Simulation summary

DFT-r2SCAN predicts that Hf3Sn (space group I4/mmm) has a rigidity modulus of 69 GPa and a Young's modulus of 172 GPa.